Calculated properties

Q: What does optB86b-vdW give for ReNi4 (space group I4/m)?
A: The DOS within ~0.4 eV of E_F is 0.884 states/eV per atom.

Q: What does r²SCAN give for Ca₂Ag₆Zn (space group P3̄m1)?
A: The DOS within ~0.4 eV of E_F is 0.342 states/eV per atom.